Calculated properties

V2O5 in C2/m, (311) surface, ending in O over V and O, from the bulk band edges by r²SCAN → E_vac − E_CBM 6.57 eV; vs lab value: V2O5 (Pmmn): electron affinity 6.46 eV
reidite (ZrSiO4) in I41/a, (110) slab, top layer 2 O, then ZrSi, from the bulk band edges by HSE06 → E_vac − E_CBM 2.59 eV
Ga4BaO7(0001) slab in P63/m, top layer BaO, then Ga, from the bulk band edges by r²SCAN → E_vac − E_CBM 0.77 eV
BiSbTe3(100) slab in P21/m, top layer Te, then SbTe, from the bulk band edges by r2SCAN+rVV10 → E_vac − E_CBM 4.47 eV
pyrochlore Sn2Dy2O7(110) slab, top layer half a layer of O, then half a layer of DySn, half a layer of O and DySnO3, from the bulk band edges by HSE06 (remark: 4f levels left out) → E_vac − E_CBM 2.58 eV
AlScLa2S6(001) slab in P21/c, top layer half a layer of La2S2, then 2 S, ScAl, 2 S and La2S2, from the bulk band edges by HSE06 → E_vac − E_CBM 2.63 eV
PbTe2(100) slab in Pa-3, top layer Te, then Pb, from the bulk band edges by HSE06 → E_vac − E_CBM 3.63 eV
MnBa2S3(101) slab in Pnma, top layer Mn, then 2 S, from the bulk band edges by HSE06 → E_vac − E_CBM 2.58 eV
MgSe2O5(010) slab in Pbcn, top layer 2 O, then 2 Se and MgO3, from the bulk band edges by HSE06 → E_vac − E_CBM 2.69 eV
MgZn3F8 in Cm, (100) surface, ending in F over Zn and 2 F, from the bulk band edges by r²SCAN → E_vac − E_CBM 3.50 eV
ZrHg3S2Cl6(100) slab in P21/c, top layer Cl, then Cl and Zr, from the bulk band edges by HSE06 → E_vac − E_CBM 4.97 eV
VZnP2O7(010) slab in P21/c, top layer Zn, then V, from the bulk band edges by r2SCAN+U → E_vac − E_CBM 1.95 eV
Rb2UO2Cl4·2H2O(010) slab in P-1, top layer Cl, then H, from the bulk band edges by r²SCAN → E_vac − E_CBM 4.74 eV
Ba2CuO6H6(10-1) slab in P21/c, top layer H, then O, from the bulk band edges by HSE06 → E_vac − E_CBM 1.07 eV
TaBaRbS4(001) slab in Pnma, top layer Ba, then 2 S, from the bulk band edges by r2SCAN+rVV10 → E_vac − E_CBM 2.24 eV
TmTaO4 in P2/c, (001) surface, ending in half a plane of O over O, from the bulk band edges by r²SCAN (remark: 4f levels left out) → E_vac − E_CBM 3.45 eV